{"compound": "3-atom ruthenium nucleus on α-cristobalite SiO2(101) bearing 4.9 single (non-geminal) silanols per nm²", "method": "r2SCAN+rVV10", "remark": "this method missed its lab check; reactions weren't searched for, so a lower one may exist", "energy of a form that breaks surface bonds, relative to the lowest intact form [eV]": -1.09}